## free pair of neutral chromium and ruthenium atoms, pair energy minus the sum of the isolated-atom energies, lowest state found
scalar-relativistic Hartree-Fock results
remark: not checked against measurements
E_int at R = 0.25 Å: 10772.1 eV
E_int at R = 0.3 Å: 7043.8 eV
E_int at R = 0.35 Å: 4710.5 eV
E_int at R = 0.4 Å: 3289.0 eV
E_int at R = 0.45 Å: 2360.7 eV
E_int at R = 0.5 Å: 1732.0 eV

## free pair of neutral ruthenium and gold atoms, pair energy minus the sum of the isolated-atom energies, lowest state found
scalar-relativistic PBE0 results
remark: not checked against measurements
E_int at R = 0.9 Å: 428.1 eV
E_int at R = 1 Å: 261.0 eV
E_int at R = 1.1 Å: 162.4 eV
E_int at R = 1.2 Å: 102.8 eV
E_int at R = 1.3 Å: 65.80 eV
E_int at R = 1.4 Å: 41.96 eV

## free pair of neutral technetium and hafnium atoms, pair energy minus the sum of the isolated-atom energies, lowest state found
scalar-relativistic Hartree-Fock results
remark: not checked against measurements; lacks spin-orbit coupling, which matters here
E_int at R = 1.8 Å: 4.721 eV
E_int at R = 2 Å: 2.200 eV

## free pair of neutral boron and niobium atoms, pair energy minus the sum of the isolated-atom energies, lowest state found
scalar-relativistic r²SCAN results
remark: not checked against measurements
E_int at R = 0.9 Å: 57.18 eV
E_int at R = 1 Å: 34.09 eV
E_int at R = 1.1 Å: 19.55 eV
E_int at R = 1.2 Å: 10.75 eV
E_int at R = 1.3 Å: 5.314 eV
E_int at R = 1.4 Å: 1.868 eV

## free pair of neutral hydrogen and krypton atoms, pair energy minus the sum of the isolated-atom energies, lowest state found
scalar-relativistic Hartree-Fock results
remark: not checked against measurements
E_int at R = 1.2 Å: 5.726 eV
E_int at R = 1.3 Å: 4.419 eV
E_int at R = 1.4 Å: 3.429 eV
E_int at R = 1.5 Å: 2.673 eV
E_int at R = 1.6 Å: 2.090 eV
E_int at R = 1.8 Å: 1.278 eV

## an isolated pair of neutral Se and Sr atoms, lowest electronic state found, relative to the separate atoms
scalar-relativistic PBE0 results
remark: not checked against measurements
E_int at R = 1.3 Å: 51.84 eV
E_int at R = 1.4 Å: 35.22 eV
E_int at R = 1.5 Å: 23.95 eV
E_int at R = 1.6 Å: 16.01 eV
E_int at R = 1.8 Å: 5.893 eV
E_int at R = 2 Å: 0.491 eV

## free pair of neutral sodium and niobium atoms, pair energy minus the sum of the isolated-atom energies, lowest state found
scalar-relativistic MP2 results
remark: not checked against measurements
E_int at R = 0.6 Å: 511.0 eV
E_int at R = 0.7 Å: 295.8 eV
E_int at R = 0.8 Å: 183.3 eV
E_int at R = 0.9 Å: 120.5 eV
E_int at R = 1 Å: 82.24 eV
E_int at R = 1.1 Å: 56.91 eV

## an isolated pair of neutral Li and Sr atoms, lowest electronic state found, relative to the separate atoms
scalar-relativistic LDA results
remark: not checked against measurements
E_int at R = 0.8 Å: 74.14 eV
E_int at R = 0.9 Å: 50.73 eV
E_int at R = 1 Å: 35.03 eV
E_int at R = 1.1 Å: 24.28 eV
E_int at R = 1.2 Å: 16.93 eV
E_int at R = 1.3 Å: 11.95 eV

## free pair of neutral sulfur and technetium atoms, pair energy minus the sum of the isolated-atom energies, lowest state found
scalar-relativistic LDA results
remark: not checked against measurements
E_int at R = 0.6 Å: 722.0 eV
E_int at R = 0.7 Å: 439.4 eV
E_int at R = 0.8 Å: 273.2 eV
E_int at R = 0.9 Å: 167.7 eV
E_int at R = 1 Å: 101.2 eV
E_int at R = 1.1 Å: 61.34 eV

## free pair of neutral lithium and nickel atoms, pair energy minus the sum of the isolated-atom energies, lowest state found
scalar-relativistic Hartree-Fock results
remark: not checked against measurements
E_int at R = 0.7 Å: 63.36 eV
E_int at R = 0.8 Å: 38.54 eV
E_int at R = 0.9 Å: 24.38 eV
E_int at R = 1 Å: 16.26 eV
E_int at R = 1.1 Å: 11.53 eV
E_int at R = 1.2 Å: 8.654 eV

## free pair of neutral nitrogen and rhenium atoms, pair energy minus the sum of the isolated-atom energies, lowest state found
scalar-relativistic PBE0 results
remark: not checked against measurements
E_int at R = 0.2 Å: 8253.6 eV
E_int at R = 0.25 Å: 5049.3 eV
E_int at R = 0.3 Å: 3287.1 eV
E_int at R = 0.35 Å: 2203.5 eV
E_int at R = 0.4 Å: 1517.6 eV
E_int at R = 0.45 Å: 1076.0 eV

## free pair of neutral yttrium and cesium atoms, pair energy minus the sum of the isolated-atom energies, lowest state found
scalar-relativistic Hartree-Fock results
remark: not checked against measurements
E_int at R = 2.4 Å: 3.707 eV
E_int at R = 2.6 Å: 2.140 eV
E_int at R = 2.8 Å: 1.247 eV
E_int at R = 3 Å: 0.705 eV
E_int at R = 3.25 Å: 0.301 eV

## an isolated pair of neutral Ar and Ge atoms, lowest electronic state found, relative to the separate atoms
scalar-relativistic MP2 results
remark: not checked against measurements
E_int at R = 1.5 Å: 13.70 eV
E_int at R = 1.6 Å: 9.280 eV
E_int at R = 1.8 Å: 4.322 eV
E_int at R = 2 Å: 2.019 eV
E_int at R = 2.2 Å: 0.914 eV
E_int at R = 2.4 Å: 0.378 eV

## O–O pair (neutral atoms, isolated), pair energy minus the sum of the isolated-atom energies, lowest state found
scalar-relativistic CCSD(T) results
remark: not checked against measurements; less sure, as one determinant describes the pair poorly
E_int at R = 0.3 Å: 687.3 eV
E_int at R = 0.35 Å: 479.9 eV
E_int at R = 0.4 Å: 335.0 eV
E_int at R = 0.45 Å: 233.7 eV
E_int at R = 0.5 Å: 163.3 eV

## free pair of neutral cobalt and lanthanum atoms, pair energy minus the sum of the isolated-atom energies, lowest state found
scalar-relativistic LDA results
remark: not checked against measurements
E_int at R = 1.3 Å: 21.06 eV
E_int at R = 1.4 Å: 9.115 eV
E_int at R = 1.5 Å: 1.817 eV
E_int at R = 1.6 Å: -2.513 eV
E_int at R = 1.8 Å: -6.155 eV
E_int at R = 2 Å: -6.654 eV

## free pair of neutral carbon and gallium atoms, pair energy minus the sum of the isolated-atom energies, lowest state found
scalar-relativistic CCSD(T) results
remark: not checked against measurements
E_int at R = 0.9 Å: 46.54 eV
E_int at R = 1 Å: 29.35 eV
E_int at R = 1.1 Å: 17.87 eV
E_int at R = 1.2 Å: 10.19 eV
E_int at R = 1.3 Å: 5.163 eV
E_int at R = 1.4 Å: 2.157 eV

## free pair of neutral niobium and lutetium atoms, pair energy minus the sum of the isolated-atom energies, lowest state found
scalar-relativistic PBE0 results
remark: not checked against measurements
E_int at R = 0.35 Å: 9784.2 eV
E_int at R = 0.4 Å: 6700.2 eV
E_int at R = 0.45 Å: 4709.3 eV
E_int at R = 0.5 Å: 3330.2 eV
E_int at R = 0.6 Å: 1731.2 eV
E_int at R = 0.7 Å: 976.4 eV

## free pair of neutral bromine and indium atoms, pair energy minus the sum of the isolated-atom energies, lowest state found
scalar-relativistic PBE0 results
remark: not checked against measurements
E_int at R = 0.3 Å: 10259.4 eV
E_int at R = 0.35 Å: 6952.8 eV
E_int at R = 0.4 Å: 4926.6 eV
E_int at R = 0.45 Å: 3468.1 eV
E_int at R = 0.5 Å: 2498.1 eV
E_int at R = 0.6 Å: 1408.3 eV

## free pair of neutral argon and cesium atoms, pair energy minus the sum of the isolated-atom energies, lowest state found
scalar-relativistic PBE0 results
remark: not checked against measurements
E_int at R = 0.25 Å: 10140.7 eV
E_int at R = 0.3 Å: 6650.1 eV
E_int at R = 0.35 Å: 4485.7 eV
E_int at R = 0.4 Å: 3154.7 eV
E_int at R = 0.45 Å: 2301.7 eV
E_int at R = 0.5 Å: 1729.8 eV

## free pair of neutral chromium and tantalum atoms, pair energy minus the sum of the isolated-atom energies, lowest state found
scalar-relativistic r²SCAN results
remark: not checked against measurements; lacks spin-orbit coupling, which matters here
E_int at R = 1 Å: 119.1 eV
E_int at R = 1.1 Å: 68.88 eV
E_int at R = 1.2 Å: 38.95 eV
E_int at R = 1.3 Å: 20.99 eV
E_int at R = 1.4 Å: 10.47 eV
E_int at R = 1.5 Å: 4.609 eV

## an isolated pair of neutral Kr and Os atoms, lowest electronic state found, relative to the separate atoms
scalar-relativistic MP2 results
remark: not checked against measurements; lacks spin-orbit coupling, which matters here
E_int at R = 1.8 Å: 7.291 eV
E_int at R = 2.2 Å: 1.784 eV
E_int at R = 2.4 Å: 0.919 eV
E_int at R = 2.6 Å: 0.532 eV
E_int at R = 2.8 Å: 0.324 eV
E_int at R = 3 Å: 0.186 eV

## free pair of neutral bromine and krypton atoms, pair energy minus the sum of the isolated-atom energies, lowest state found
scalar-relativistic LDA results
remark: not checked against measurements
E_int at R = 2.2 Å: 1.393 eV
E_int at R = 2.4 Å: 0.333 eV
E_int at R = 2.6 Å: -0.108 eV
E_int at R = 2.8 Å: -0.248 eV
E_int at R = 3 Å: -0.256 eV

## an isolated pair of neutral Pb and Bi atoms, lowest electronic state found, relative to the separate atoms
scalar-relativistic PBE0 results
remark: not checked against measurements
E_int at R = 0.45 Å: 8678.1 eV
E_int at R = 0.5 Å: 6109.6 eV
E_int at R = 0.6 Å: 3299.0 eV
E_int at R = 0.7 Å: 1914.3 eV
E_int at R = 0.8 Å: 1153.3 eV
E_int at R = 0.9 Å: 718.0 eV

## free pair of neutral boron and tellurium atoms, pair energy minus the sum of the isolated-atom energies, lowest state found
scalar-relativistic ωB97M-V results
remark: not checked against measurements
E_int at R = 0.45 Å: 773.9 eV
E_int at R = 0.5 Å: 583.0 eV
E_int at R = 0.6 Å: 337.3 eV
E_int at R = 0.7 Å: 202.0 eV
E_int at R = 0.8 Å: 126.0 eV
E_int at R = 0.9 Å: 81.24 eV

## an isolated pair of neutral Na and S atoms, lowest electronic state found, relative to the separate atoms
scalar-relativistic ωB97M-V results
remark: not checked against measurements
E_int at R = 0.125 Å: 9076.4 eV
E_int at R = 0.15 Å: 6691.4 eV
E_int at R = 0.2 Å: 3940.7 eV
E_int at R = 0.25 Å: 2478.8 eV
E_int at R = 0.3 Å: 1648.9 eV
E_int at R = 0.35 Å: 1156.4 eV

## an isolated pair of neutral Ni and As atoms, lowest electronic state found, relative to the separate atoms
scalar-relativistic ωB97M-V results
remark: not checked against measurements
E_int at R = 2 Å: -1.766 eV

## free pair of neutral argon and bismuth atoms, pair energy minus the sum of the isolated-atom energies, lowest state found
scalar-relativistic CCSD(T) results
remark: not checked against measurements
E_int at R = 0.9 Å: 291.1 eV

## free pair of neutral gold and mercury atoms, pair energy minus the sum of the isolated-atom energies, lowest state found
scalar-relativistic ωB97M-V results
remark: not checked against measurements
E_int at R = 0.45 Å: 8230.4 eV
E_int at R = 0.5 Å: 5716.5 eV
E_int at R = 0.6 Å: 2990.0 eV
E_int at R = 0.7 Å: 1683.8 eV
E_int at R = 0.8 Å: 990.0 eV
E_int at R = 0.9 Å: 603.0 eV

## free pair of neutral yttrium and xenon atoms, pair energy minus the sum of the isolated-atom energies, lowest state found
scalar-relativistic r²SCAN results
remark: not checked against measurements
E_int at R = 0.8 Å: 628.8 eV
E_int at R = 0.9 Å: 404.8 eV
E_int at R = 1 Å: 273.3 eV
E_int at R = 1.1 Å: 189.8 eV
E_int at R = 1.2 Å: 133.9 eV
E_int at R = 1.3 Å: 95.14 eV

## free pair of neutral magnesium and tungsten atoms, pair energy minus the sum of the isolated-atom energies, lowest state found
scalar-relativistic ωB97M-V results
remark: not checked against measurements
E_int at R = 0.6 Å: 702.2 eV
E_int at R = 0.7 Å: 408.4 eV
E_int at R = 0.8 Å: 254.3 eV

## an isolated pair of neutral Ca and Pb atoms, lowest electronic state found, relative to the separate atoms
scalar-relativistic ωB97M-V results
remark: not checked against measurements; lacks spin-orbit coupling, which matters here
E_int at R = 1.6 Å: 21.01 eV
E_int at R = 1.8 Å: 10.34 eV
E_int at R = 2 Å: 5.207 eV
E_int at R = 2.2 Å: 2.417 eV
E_int at R = 2.4 Å: 0.569 eV
E_int at R = 2.6 Å: -0.381 eV

## free pair of neutral rhodium and silver atoms, pair energy minus the sum of the isolated-atom energies, lowest state found
scalar-relativistic ωB97M-V results
remark: not checked against measurements
E_int at R = 0.8 Å: 574.0 eV
E_int at R = 0.9 Å: 344.7 eV
E_int at R = 1 Å: 215.6 eV
E_int at R = 1.1 Å: 139.0 eV
E_int at R = 1.2 Å: 90.28 eV
E_int at R = 1.3 Å: 58.50 eV